DFT results

compound & space group & case & theory & remark & result \\
\hline
0.25 ML O(fcc)/Ir(111)-(2×2) & - & Hf atom (bonded to 4 I, and to O and 2 Ir of the surface) of intact adsorbed HfI4, θ = 0.98 nm⁻² & r2SCAN ΔSCF on r2SCAN+rVV10 geometries & not checked against measurements; partly dissociated, with a bond stretched by over 18%; at best metastable, as a reacted form is lower; a bond of the surface opens; less sure for a transition metal in a compound & XPS chemical shift of Hf 4f7/2 vs. Hf bonded to 4 I in HfI$_{4}$(g) (adsorbate-free surface work function added) -2.46 eV; initial-state component of the Hf 4f7/2 XPS chemical shift with respect to Hf coordinated by 4 I in gaseous HfI$_{4}$, after addition of the adsorbate-free substrate's work function -0.54 eV; Hf 4f7/2 binding-energy shift due to final-state effects, relative to hafnium bonded to 4 iodine atoms in gaseous HfI$_{4}$, after adding the work function of the surface without adsorbates -1.92 eV \\
α-cristobalite SiO2(101) with 4.9 single silanols per nm² & - & reaction O-H* + AlHMe2 → O-AlMe2* + H2 (first ligand exchange), 1.63 nm² cell & transition-state theory on HSE06-D3(BJ)//r2SCAN+rVV10 with a CCSD(T) cluster correction & r2SCAN+rVV10 missed its lab check on barriers & log10 of the reaction rate per free site (s⁻¹) from the gas phase at 1 Torr and 300 °C 4.8; log10 of the reaction rate per free site (s⁻¹) from the gas phase at 1 Torr and 400 °C 4.0; log10(k$_{f}$/s⁻¹) at 100 °C starting from the adsorbed pre-reaction complex 3.6; log10(k$_{f}$/s⁻¹) at 200 °C starting from the adsorbed pre-reaction complex 5.5; log10(k$_{f}$/s⁻¹) at 300 °C starting from the adsorbed pre-reaction complex 6.8; log10(k$_{f}$/s⁻¹) at 400 °C starting from the adsorbed pre-reaction complex 7.7 \\
amorphous InGaZnO4 (cooled at 270 K/ps) & - & O atom (bonded to 2 In and 1 Ga; 3.08 Å from the defect) at an O vacancy (charge 0; the missing O was bonded to 2 In, 1 Ga and 1 Zn; nearest metals Ga at 1.6 Å, In at 1.9 Å, Zn at 2.0 Å, In at 2.3 Å and In at 3.6 Å) & DFT-r2SCAN & not checked against measurements; a learned potential made the glass; with the core hole its sign may differ & O 1s binding energy shift in the initial-state approximation, relative to the O mean in the pristine film -0.14 eV; O 1s BE shift (initial state only, same atom, defective minus pristine) 0.13 eV \\
amorphous oxide with a metal composition of In:Ga:Zn = 3:1:2 & - & In atom (bonded to 5 O at 2.01 to 2.27 Å), defect-free quenched configuration #5 & LAK on r2SCAN geometries & such values missed their lab check, which had only other elements; a learned potential made the glass & C_Q (e²qQ/h) of ¹¹⁵In -266 MHz \\
amorphous oxide with a metal composition of In:Ga:Zn = 1:3:6 & - & O atom (bonded to 1 Ga and 3 Zn; 3.13 Å from the defect) at an O vacancy holding one H (charge -1; as H on metal; the missing O was bonded to 1 Ga and 3 Zn; nearest metals Ga at 1.8 Å, Zn at 1.9 Å, Zn at 2.2 Å, Zn at 2.6 Å and Zn at 3.3 Å) & DFT-r2SCAN & not checked against measurements; a learned potential made the glass; metals trap two of the electrons, and in HSE06 such forms are almost never as stable as charge +1; without the cell's charged background, about 0.2 eV higher per unit of positive charge; with the core hole its sign may differ & O 1s binding energy shift in the initial-state approximation, relative to the O mean in the pristine film 0.60 eV; O 1s BE shift (initial state only, same atom, defective minus pristine) 0.05 eV \\
slab model of the orthorhombic Pca21 Hf$_{0.5}$Zr$_{0.5}$O$_{2}$ (111) surface (free-standing, 5 cation layers) & - & spontaneous polarization along c, Hf and Zr on alternating atomic planes, 2:1 F-for-O exchange, 2 O replaced per 45 Å² of each surface & r2SCAN on r2SCAN+rVV10 geometries & not checked against measurements; includes the effect of the field from its faces' net charge & slab excess energy over the bulk crystal and isolated HF and H$_{2}$O at 0 K, divided by the combined area of both faces -0.096 J m⁻²; energy with respect to the bulk monoclinic (P21/c) phase and isolated HF and H$_{2}$O molecules at 0 K 27.6 meV per cation; ΔE$_{rxn}$ per O exchanged for 2 F (clean-slab reference, HF consumed, H$_{2}$O formed, negative if favored) -2.138 eV \\
OH-terminated amorphous HfO$_{2}$ (6.7 OH nm⁻²) & - & reaction O-H* + AsH3 → O-AsH2* + H2, in-plane cell area 1.19 nm² & HSE06-D3(BJ)//r2SCAN+rVV10 & r2SCAN+rVV10 missed its lab check on barriers; a lower path may exist; one patch of a glass that a learned potential made & E$_{a}$ from the adsorbed state 2.43 eV; ΔE$_{TS}$ (vs. separated reactants) 1.74 eV \\
gallium(III) nitride & P6$_{3}$mc & Cu interstitial at the a+c mixed threading dislocation core, 1/3⟨11-23⟩(1$\bar{1}$00) slip system, dislocation line along [0001], lowest-energy core configuration found, 1 defect per 10.4 Å of dislocation length & DFT-r2SCAN & not checked against measurements & charge transition level ε(+1/0) at the dislocation core, relative to the bulk VBM 1.43 eV; charge transition level ε(0/-1) at the dislocation core, relative to the bulk VBM 1.44 eV \\